First-principles data

Ta6Zn17 [P-3m1] by DFT (r2SCAN) → mass density 10.29 g/cm³, energy relative to the most stable decomposition products 74 meV per atom, cohesive energy (E_coh) 3.21 eV atom⁻¹, electronic density of states at the Fermi level N(E_F) 0.29 per eV per atom
NaNbV2O8 [#4] by r2SCAN+rVV10 → mass density 3.78 g/cm³, energy relative to the most stable decomposition products 31 meV per atom, cohesive energy (E_coh) 6.00 eV atom⁻¹
FeThN2 [#123] by DFT (r2SCAN) → mass density 10.17 g/cm³, energy relative to the most stable decomposition products 1 meV per atom, cohesive energy (E_coh) 6.20 eV atom⁻¹, electronic density of states at the Fermi level N(E_F) 0.39 per eV per atom
OsGaAl2 [#136], spin-unpolarized by DFT (PBE) → mass density 7.22 g/cm³, cohesive energy (E_coh) 4.85 eV atom⁻¹
LiScSe2 [#6] by r2SCAN+rVV10 → mass density 4.26 g/cm³, energy relative to the most stable decomposition products 34 meV per atom, cohesive energy (E_coh) 4.61 eV atom⁻¹
Fe7NiRh [#1] by DFT (r2SCAN) → mass density 8.46 g/cm³, energy relative to the most stable decomposition products 28 meV per atom, cohesive energy (E_coh) 4.83 eV atom⁻¹, electronic density of states at the Fermi level N(E_F) 0.49 per eV per atom
TiTa4 [#87] by DFT (r2SCAN) → mass density 14.34 g/cm³, cohesive energy (E_coh) 7.26 eV atom⁻¹, electronic density of states at the Fermi level N(E_F) 1.45 per eV per atom
TiHg [P4/mmm], no spin by DFT (r2SCAN) → mass density 11.27 g/cm³, cohesive energy (E_coh) 2.63 eV atom⁻¹, electronic density of states at the Fermi level N(E_F) 1.15 per eV per atom
EuBeF4 [#88] by r2SCAN+rVV10 → mass density 5.40 g/cm³, energy relative to the most stable decomposition products 6 meV per atom, cohesive energy (E_coh) 5.51 eV atom⁻¹
Li4PbO4 [#63] by DFT (PBE) → mass density 4.87 g/cm³, energy relative to the most stable decomposition products -34 meV per atom, cohesive energy (E_coh) 4.04 eV atom⁻¹ [observed: density 4.98 g/cm³ (orthorhombic)]
ScTa2B4 [#71] by DFT (PBE) → mass density 9.99 g/cm³, energy relative to the most stable decomposition products -13 meV per atom, cohesive energy (E_coh) 7.33 eV atom⁻¹, electronic density of states at the Fermi level N(E_F) 0.21 per eV per atom
cinnabar HgTe [#152] by rev-vdW-DF2 → mass density 8.71 g/cm³ [observed: HgTe (F-43m): density 8.17 g/cm³]
NaLa2(CO3)3F [#187] by r2SCAN+rVV10 → mass density 4.31 g/cm³, energy relative to the most stable decomposition products -5 meV per atom, cohesive energy (E_coh) 6.30 eV atom⁻¹
Cs3CuNiO5 [C2/m] by DFT (r2SCAN) → mass density 4.25 g/cm³, energy relative to the most stable decomposition products 47 meV per atom, cohesive energy (E_coh) 3.65 eV atom⁻¹
ThSn2O4 [#139] by DFT (r2SCAN) → mass density 7.50 g/cm³, energy relative to the most stable decomposition products 72 meV per atom, cohesive energy (E_coh) 5.93 eV atom⁻¹
ramsdellite-type TiO2 by DFT (r2SCAN) → mass density 3.90 g/cm³, energy relative to the most stable decomposition products 57 meV per atom, cohesive energy (E_coh) 6.72 eV atom⁻¹ [observed: density 3.87 g/cm³ (TiO2-R (ramsdellite)); TiO2 (phase not stated): cohesive energy 6.45 eV per atom (heats of formation)]
AgIrF6 [#2] by DFT (r2SCAN) → mass density 5.94 g/cm³, cohesive energy (E_coh) 3.52 eV atom⁻¹, electronic density of states at the Fermi level N(E_F) 0.232 per eV per atom
La2FeO2S2 [#49] by DFT (r2SCAN) → mass density 5.20 g/cm³, energy relative to the most stable decomposition products 6 meV per atom, cohesive energy (E_coh) 6.07 eV atom⁻¹
Bi4CuCoO8 [#81] by r2SCAN+U → mass density 8.28 g/cm³, energy relative to the most stable decomposition products 66 meV per atom
K2Au [#140] by DFT (PBE) → mass density 3.63 g/cm³, energy relative to the most stable decomposition products -16 meV per atom, cohesive energy (E_coh) 1.80 eV atom⁻¹, electronic density of states at the Fermi level N(E_F) 0.43 per eV per atom
Cs2PtP6 [#162] by DFT (r2SCAN) → mass density 4.12 g/cm³, energy relative to the most stable decomposition products 188 meV per atom, cohesive energy (E_coh) 3.50 eV atom⁻¹
KOCN [#99] by DFT (r2SCAN) → mass density 2.01 g/cm³, cohesive energy (E_coh) 5.09 eV atom⁻¹
CaWN2 [#194] by DFT (r2SCAN) → mass density 9.34 g/cm³, energy relative to the most stable decomposition products 11 meV per atom, cohesive energy (E_coh) 5.99 eV atom⁻¹
Sm2MgS4 [#227] by DFT (PBE) → mass density 4.09 g/cm³
GdGa3 [#221] by DFT (r2SCAN) → mass density 7.83 g/cm³, cohesive energy (E_coh) 3.65 eV atom⁻¹, electronic density of states at the Fermi level N(E_F) 0.418 per eV per atom
Os6GaB3 [#187] by DFT (r2SCAN) → mass density 17.43 g/cm³, energy relative to the most stable decomposition products 60 meV per atom, cohesive energy (E_coh) 7.15 eV atom⁻¹, electronic density of states at the Fermi level N(E_F) 0.27 per eV per atom
LaCoNi3B4 [#7], spin-unpolarized by DFT (PBE) → mass density 6.99 g/cm³, cohesive energy (E_coh) 5.78 eV atom⁻¹, electronic density of states at the Fermi level N(E_F) 0.56 per eV per atom
RbBF4 [#216] by DFT (r2SCAN) → mass density 2.88 g/cm³, energy relative to the most stable decomposition products 35 meV per atom, cohesive energy (E_coh) 4.96 eV atom⁻¹
Th2OCl [P4/nmm] by r2SCAN+rVV10 → mass density 8.75 g/cm³, cohesive energy (E_coh) 6.29 eV atom⁻¹, electronic density of states at the Fermi level N(E_F) 0.131 per eV per atom
NbVO4 [#65] by DFT (r2SCAN) → mass density 5.21 g/cm³, cohesive energy (E_coh) 6.53 eV atom⁻¹
SrZnPF [P4/nmm] by DFT (r2SCAN) → mass density 4.64 g/cm³, energy relative to the most stable decomposition products -8 meV per atom, cohesive energy (E_coh) 4.00 eV atom⁻¹
BiRhO4 [#109] by DFT (r2SCAN) → mass density 8.45 g/cm³, energy relative to the most stable decomposition products 118 meV per atom, cohesive energy (E_coh) 4.11 eV atom⁻¹, electronic density of states at the Fermi level N(E_F) 0.34 per eV per atom